First-principles data

## pristine NiAl(110), surface Ni atom (bonded to 6 Al and 4 Ni, and to W of the adsorbate; 0.2 Å below the adsorbate-free surface's top heavy atom) beside intact adsorbed WCl5, adsorbed at an areal density of 1.08/nm²
r2SCAN on r2SCAN+rVV10 geometries results
remark: may include a change of magnetic state
Bader charge of Ni (with the core hole, counting its charge): -1.33 e
local spin moment of Ni (with the core hole): -0.04 μB

## Ta4N3 (space group I4/mmm, #139), nickel on the tantalum site, ordered alloy, lowest-energy inequivalent site
r2SCAN meta-GGA results
Bader charge of Ni: -0.09 e
magnetic moment of Ni: 0.0 μB
relaxation volume: -1.2 Å³
shortest Ni-N distance: 2.36 Å
shortest Ni-Ta distance: 2.57 Å

## bare (010) surface of NiSi (space group Pnma, b < a and b < c), surface Ni atom (bonded to 4 Si, and to F of the adsorbate; 0.1 Å above the adsorbate-free surface's top heavy atom) beside intact adsorbed MoF6, adsorbed at an areal density of 0.89/nm²
r2SCAN on r2SCAN+rVV10 geometries results
remark: the thin slab distorts; the surface is metastable, as it has a lower form; partly dissociated, with a bond stretched by over 18%; at best metastable, as a reacted form is lower
Bader charge of Ni (ground state): -0.30 e
Bader charge of Ni (with the core hole, counting its charge): 0.07 e

## one Ni atom on free-standing graphene with a six-atom hole (one ring) whose 6 rim atoms each carry one H, where it lands
r2SCAN+rVV10 results
Bader charge of Ni: 0.47 e
Hirshfeld moment of Ni: 0.00 μB
net spin moment: 0 μB
shortest Ni-C distance: 1.97 Å

## Ni adatom on a free-standing 1H-MoTe2 monolayer with a V_Te2 column vacancy (top and bottom Te of the same column missing), in its adsorbed configuration
r2SCAN+rVV10 results
Bader charge of Ni: -0.09 e
Hirshfeld moment of Ni: 0.00 μB
net spin moment: 0 μB
shortest Ni-Mo distance: 2.47 Å

## WSi2 (space group I4/mmm, #139), Ni on W's site at the stacking fault on (110), one half-crystal displaced by 1/4[1-11] relative to the other
r2SCAN meta-GGA results
Bader charge of Ni (on the site nearest the fault plane): -0.23 e
distance from Ni to its nearest atom (on the site nearest the fault plane): 2.338 Å
Bader charge of Ni (far from the fault): -0.11 e
distance from Ni to its nearest atom (far from the fault): 2.573 Å
relaxation volume (far from the fault): -2.2 Å³